Formula, Symmetry, System, Method, Remark, Result
amorphous oxide of Ga and Zn in the atomic ratio 1:5, -, "O atom (bonded to 2 Ga and 1 Zn; 2.66 Å from the defect) at interstitial H (charge -1; as H on metal; nearest metals Zn at 1.6 Å, Ga at 1.7 Å, Ga at 3.1 Å, Zn at 3.2 Å and Zn at 3.4 Å)", HSE06 on r2SCAN geometries, "such values missed their lab check; a learned potential made the glass; usually not the lowest form at this charge; the sign means little, as η is near 1", quadrupole coupling C_Q of ¹⁷O 4.96 MHz
adsorbed HCOO on Mo(321) with preadsorbed CH2CHCH2 at 2.7 per nm², -, slab area 1.11 × 10⁻¹⁴ cm² per cell, rev-vdW-DF2, -, net Bader charge on the adsorbate -0.73 e; work function change on adsorption -0.09 eV; highest harmonic wavenumber of the adsorbate 2952 cm-1
"hydroxylated monoclinic ZrO2(-111), with 4.5 bridging OH per nm²", -, "C atom (bonded to 3 H and In; 3.5 Å above the adsorbate-free surface's top heavy atom) of intact adsorbed InMe3, coverage 0.75 per nm²", r2SCAN ΔSCF on r2SCAN+rVV10 geometries, "its lab check passed, but had no case like this; a bond of the surface opens", "core-level C 1s binding energy (from the vacuum level of the adsorbate-free surface, calibrated to one measured line) 287.88 eV"
MgO(100) surface without adsorbates, -, "one impact of a neutral 25 eV H atom, incident along the normal, on a line that passes 1.09 Å from O at the top and 1.11 Å from Mg at the top, slab at 0 K", r2SCAN molecular dynamics, "the slab is thin for this impact; one trajectory, not a mean", "kinetic energy of the atoms that stay (at the run's end, after 97 fs) 2.05 eV; gain in potential energy (at the run's end, after 97 fs) 2.42 eV; energy carried off by the damping that stands for the surrounding solid (at the run's end, after 97 fs) 0.50 eV"
cubic zinc-blende Zn0.67Mg0.33O with Al substituted on 4.17% of the cation sites and 2.08% of the cation sites left vacant for charge compensation, -, "fully relaxed Zn29Mg16Al2O48 supercell, one special quasi-random structure", DFT (PBEsol), not checked against measurements, lattice constant a 4.546 Å
β-Si3N4(0001) with 6.0 NH2 and 6.0 NH per nm², -, "band of the rock of NH2 bonded to Si (mixed with the twist of NH2 bonded to Hf and Si; the higher in wavenumber of 2 such; one mode per cell) at the reacting site after the step N-H* + N-Hf(NH2)3* → (N)2Hf(NH2)2* + NH3 (earlier: HfCl4 binds at N-H and loses Cl as HCl, then NH3 replaces the grafted group's Cl with NH2, releasing HCl (three times)), 1.5 nm² cell", r2SCAN+rVV10, the product may have lower forms, share of the named motion in the band 59 %
clean (111) surface of iridium, -, "band of the skeletal bend at N bonded to two C and two Ir (mixed with the rock of CH3 bonded to N; the highest in wavenumber of 3 such; one mode per cell) at the reacting site before the step SiMe3* → SiMe2* + Me* (earlier: SiMe3(NMe2) dissociates at its bond to NMe2), computational cell 1.0 nm² in area", rev-vdW-DF2, not checked against measurements, "infrared intensity (per cell, field normal to the surface) 0.0 km/mol"
MgZn3Se4, P-43m, "Pt on Mg's site, an ordered alloy, in the growth that favours it most, with chemical potentials relative to the elements of -0.21 eV for Pt and -2.36 eV for Mg", r2SCAN with HSE06 band edges, not checked against measurements, formation energy with Fermi level at valence band top (charge +2) 0.98 eV; formation energy with Fermi level at valence band top (charge +1) 1.04 eV; formation energy with Fermi level at valence band top (charge 0) 1.99 eV; formation energy with Fermi level at valence band top (charge -1) 3.85 eV; formation energy with Fermi level at valence band top (charge -2) 6.23 eV; formation energy with Fermi level in mid gap 1.99 eV
silicon–hydrogen bond cleavage by the NH2O⁻ ion in water for silicon modeled as a Si(SiH3)2F-H cluster, -, "3 added explicit waters, c(etchant) = 1 mol/L, along the associative path", DLPNO-CCSD(T)/CBS//B3LYP-D4 plus ωB97M-V/SMD solvation, "this method missed its lab check; no saddle was found, so a constrained structure stands in for it", "Gibbs energy of the first transition state relative to the separated reactants (Si-O forms and H transfer, 25 °C) 29.6 kJ/mol"
(110)-oriented silicon with hydrogen surface termination outside the reaction site, -, "band of the Si-C stretch of CH3 bonded to Si (one mode per cell) at the reacting site after the step SiH3CH3(g) → SiH3* + CH3* (at two bonded surface atoms (bare Si and bare Si)), computational cell 1.3 nm² in area", DFT (PBEsol), the product may have lower forms, mean length of the stretching bonds 1.890 Å
"amorphous multicomponent oxide with In, Ga and Zn cations in a mole ratio of 1:2:1", -, "O atom (of a hydroxyl; neighbours Ga at 2.09 Å (which has 5 O), In at 2.13 Å (6 O), In at 2.48 Å (5 O); H at 0.964 Å; 0.96 Å from the defect) at interstitial H (charge -1; as a hydroxyl; nearest metals Ga at 2.3 Å, Ga at 2.4 Å, In at 2.5 Å, Ga at 2.6 Å and In at 2.9 Å)", DFT (r2SCAN), "not checked against measurements; a learned potential made the glass; metals trap two of the electrons, and in HSE06 such forms are almost never as stable as charge +1; includes a lasting rearrangement of the glass; without the cell's charged background, about 0.2 eV higher per unit of positive charge; with the core hole its sign may differ", initial-state O 1s binding-energy shift (relative to its element's mean in the defect-free film) 0.37 eV; initial-state O 1s binding-energy shift (relative to the same atom without the defect) 0.91 eV
4H-SiC, -, "Al_{Si}–Al_{Si}, Si(k) and Si(k) sites, total magnetization 2 μ_B (q = 0) and 1 μ_B (q = -1), metastable structure at q = -1", DD-r2SCAN, "the spin is unsure; from an extrapolated curve; such barriers missed their lab check, and real ones can be far lower", classical capture barrier from the configuration-coordinate curves (hole capture at charge -1) 0.04 eV
amorphous oxide of In and Ga in the atomic ratio 2:1, -, "Ga atom (with a share of the trapped electrons; neighbours O at 1.87, 1.91 and 1.93 Å; nearest metal In at 2.93 Å; 1.49 Å from the defect) at an O vacancy (charge 0; the missing O was bonded to 1 In and 2 Ga; nearest metals Ga at 1.5 Å, In at 2.1 Å, Ga at 2.1 Å, In at 3.0 Å and In at 3.5 Å)", LAK ΔSCF on r2SCAN geometries, not checked against measurements; a learned potential made the glass, core-level Ga 2p binding-energy shift (relative to its element's mean in the defect-free film) -0.62 eV
monoclinic HfO2, P21/c, "Ba on Hf's site next to interstitial H, charge 0, spin 1/2, about C1 symmetry, nucleus: Hf with 8 O at 2.04 to 2.88 Å, 2.15 Å from the atom with the most spin", hybrid DFT (HSE06), this charge is never the stable one; the isotropic part lacks core polarization, principal ¹⁷⁷Hf hyperfine value (smallest in size) -9.27 MHz; principal ¹⁷⁷Hf hyperfine value (middle in size) -9.65 MHz; principal ¹⁷⁷Hf hyperfine value (largest in size) -11.1 MHz
reaction Ti(N(CH3)2)2Cl2* → Ti(N(CH3)2)2Cl* + Cl* on Al-terminated γ-TiAl(110) precovered with 3.7 N(CH3)2 per nm², -, slab area 1.37 × 10⁻¹⁴ cm² per cell, RPBE//rev-vdW-DF2, "may include the slab's own magnetism; the program warned about an electronic state; the layer rearranges into a higher form than its reference, and a lower one may exist", energy of the transition state relative to the gas-phase reactant 3.78 eV
missing Ga atom near the Al2O3/Ga-terminated GaAs(001) interface, -, "site 3.2 Å inside GaAs from interface 1, where the upper (001) face of GaAs, terminated by cations, meets Al2O3, with 4 As nearest neighbours", HISS, one site in one model; includes a wider rearrangement of the stack; the defect moves or rebonds away from this site; not converged with the cell's size; the same calculation in HSE06 missed its lab check, effective correlation energy U (charge +2) -0.12 eV; effective correlation energy U (charge +1) 1.10 eV; effective correlation energy U (charge 0) -0.32 eV
HfZrO4, Pc, "Al on Zr's site next to interstitial H, net spin 1 μB at charge +1 and 0 μB at charge 0", DFT (r2SCAN), "the same atoms are lower as another defect; one charge would lose its carrier to a band; the host also self-traps holes; from an extrapolated curve; such barriers missed their lab check, and real ones can be far lower", classical capture barrier from the configuration-coordinate curves (hole capture at charge 0) 0.36 eV; Marcus capture barrier (hole capture at charge 0) 0.38 eV
SiO2 on Si3N4, -, Si atom (bonded to 4 N at 1.69 to 2.03 Å; 2.9 Å from the defect's centre; 5.2 Å into the amorphous Si3N4 from the other interface) at an N vacancy (charge +1; 5.8 Å into the amorphous Si3N4 from the interface) in a stack, PBEsol ΔSCF on HSE06 geometries, atoms' shifts narrowly missed their lab check; one small model of the interface; atoms move off their sites; a lower structure may be missing; the frozen core made Si's shifts 12% too large in test molecules, core-level Si 2p binding-energy shift (relative to the same atom without the defect) 0.53 eV; initial-state part of the Si 2p shift (relative to the same atom without the defect) 0.66 eV; final-state (screening) part of the Si 2p shift (relative to the same atom without the defect) -0.13 eV
MgAl2O4 spinel, -, Sb_{Mg}, hybrid DFT (HSE06), -, "distance from the Sb atom to its nearest neighbour, O (charge +3) 1.86 Å; displacement of the Sb atom from the lattice site (charge +3) 0.00 Å; distance from the Sb atom to its nearest neighbour, O (charge +2) 1.97 Å; displacement of the Sb atom from the lattice site (charge +2) 0.01 Å; distance from the Sb atom to its nearest neighbour, O (charge +1) 2.06 Å; displacement of the Sb atom from the lattice site (charge +1) 0.01 Å"
amorphous oxide of In and Zn in the atomic ratio 1:2, -, "Zn atom (bonded to 4 O; 2.28 Å from the defect) at interstitial H (charge -1; as H on metal; nearest metals Zn at 1.6 Å, In at 1.8 Å, Zn at 2.3 Å, Zn at 3.3 Å and In at 3.4 Å)", DFT (r2SCAN), "not checked against measurements; a learned potential made the glass; usually not the lowest form at this charge; without the cell's charged background, about 0.2 eV higher per unit of positive charge; with the core hole its sign may differ", initial-state Zn 1s binding-energy shift (relative to its element's mean in the defect-free film) 0.03 eV; initial-state Zn 1s binding-energy shift (relative to the same atom without the defect) 0.24 eV
amorphous oxide of Ga and Zn in the atomic ratio 1:1, -, "O atom (bonded to 3 Ga at 1.87 to 1.94 Å), pristine, quenched model 4", LAK on r2SCAN geometries, such values missed their lab check; a learned potential made the glass, quadrupole coupling C_Q of ¹⁷O 4.96 MHz
bare rutile GeO2(110), -, "ordered monolayer of the thiol C6H6S (R-SH → RS* + H*, R = phenyl, H* on a surface anion), 3.74 molecules per nm², 2 per cell", rev-vdW-DF2, not checked against measurements; sensitive to the slab's thickness, "reaction energy per molecule (from the uncoated surface and the gas, negative if favourable) -1.33 eV; reaction energy per area (from the uncoated surface and the gas, negative if favourable) -5.0 eV/nm²"
the gas-phase dissociation Pt(CO)2(PMe3) → Pt(CO)(PMe3) + CO, -, -, ωB97M-V//ωB97X-D3(BJ), not checked against measurements, bond dissociation energy at 0 K 0.93 eV
polar orthorhombic (Pca21) HfO2 with Si on 3.12% of the cation sites and Ti on 3.12% of the cation sites, -, "stress-free, one quasi-random Hf30SiTiO64 cell, uniform polarization reversal with the polar and spacer layers swapping roles", DFT (r2SCAN), not checked against measurements, "switching barrier 28.4 meV per formula unit; energy of the reversed state relative to the start, with the dopants left in place 1.3 meV per formula unit; spontaneous polarization (half the charge switched along c) 44.8 μC/cm²"